According to r2SCAN+rVV10, NaLiTlMgSbSe4 (R3m) has a bulk modulus K of 39 GPa.
At the r2SCAN meta-GGA level, Cu12Ga5Al7S24 (P1) (gap: HSE06, wavelength: 589, thickness: 500) shows a computed Kane energy at the minimum direct band gap of 1.25 eV.
At the r2SCAN meta-GGA level, a neutral missing O atom in La2MnTaO6 (P21/c) shows a ΔM_tot per vacancy of 0.00 μB.
At the r2SCAN meta-GGA level, a (110)-oriented Ir2Ga2Sn surface (Pbcn) shows an electron work function of 4.3 eV.
According to HSE06 hybrid DFT, wurtzite AlP (P63mc) has a computed smallest valence-to-conduction band separation at the same k-point of 3.21 eV, a ρ_calc of 2.34 g/cm^3 and a formation energy with respect to competing phases of -563 meV atom⁻¹. Measurements on AlP (F-43m) find a smallest direct gap of 3.6 eV (298 K). Measurements on AlP (cubic, F-43m) find a density of 2.4 g/cm³ (300 K).
According to r2SCAN+rVV10, PdTe3 (P2/m) has a volume of 26 Å^3/atom.
According to r2SCAN meta-GGA, Sc2Be24C9N6 (P-31m) has an enthalpy of formation of -0.6 eV atom⁻¹.
At the r2SCAN meta-GGA level, the (31-1) surface of TaV3Ru6 (P21/m) shows a surface energy γ of 2.7 J/m^2.
According to r2SCAN meta-GGA, LiV3O4 (R-3m) has a volume of 9 Å^3/atom.
At the r2SCAN+rVV10 level, InClF2 (Cmcm) shows a ρ_calc of 3.76 g/cm^3, a formation energy with respect to competing phases of 96 meV atom⁻¹ and a cohesive energy of 3.69 eV atom⁻¹.
At the r2SCAN meta-GGA level, a (001)-oriented NaSr4SiS4 surface (P-42m) shows a surface energy γ of 0.3 J/m^2.
At the RPBE level, a (10-10)-oriented Ag3F2 surface (P63/mmc) (remark: relaxed again to an a axis 7% longer than its try's) shows an E_ads(H) from RPBE of 0.02 eV.
According to r2SCAN+U, the (107) surface of La4Ni3O8 (I4/mmm) has an anion-site hydrogen adsorption energy ΔE_ads of -0.68 eV.
At the HSE06 hybrid DFT level, Sc2Ge2O7 (Fd-3m) (carriers: electrons) shows a smallest vertical energy difference, up to 5 eV, between the electron band and the next band near the conduction band edge in HSE06 of 0.00 eV.
At the HSE06 hybrid DFT level, B11C3N10 (P-6m2) shows a computed band gap of 1.6 eV.
At the HSE06 hybrid DFT level, LiAgAu2Ti2O6 (C2/m) shows a computed smallest valence-to-conduction band separation at the same k-point of 2.43 eV and a computed E_g^SOC of 1.56 eV.
According to r2SCAN meta-GGA, the (01-1) surface of Li11AuMo6O24 (P1) has a surface energy γ of 0.4 J/m^2.
According to r2SCAN meta-GGA, a (100)-oriented CaAgGe surface (Pnma) (remark: on (100), N next to Ca, H to Ge) has a r2SCAN final-state (FS) energy of NH3 split into neighbouring adsorbates of -1.28 eV.
According to DFT (PBEsol), a (310)-oriented Nb4Ge3 surface (I-43d) has a surface energy γ of 1.9 J/m^2.
According to r2SCAN meta-GGA, ZnMo3S4 (P1) has a ρ_calc of 5.62 g/cm^3, a formation energy with respect to competing phases of 12 meV atom⁻¹ and a cohesive energy of 4.56 eV atom⁻¹.
According to r2SCAN+U, CaFeMoSb2(PO4)6 (R3) has an enthalpy of formation of -2.3 eV atom⁻¹.
According to r2SCAN meta-GGA, a (31-1)-oriented Sc2Rh3Ga9 surface (C2/c) has a surface energy γ of 1.4 J/m^2.
According to HSEsol, Cu12Cd6Ge5PoTe24 (C2) has a magnetic moment of 0.0 μB/atom.
At the r2SCAN meta-GGA level, K2LiTi4Si8O24 (P-1) shows a ρ_calc of 3.13 g/cm^3, a formation energy with respect to competing phases of 15 meV atom⁻¹ and a cohesive energy of 6.26 eV atom⁻¹.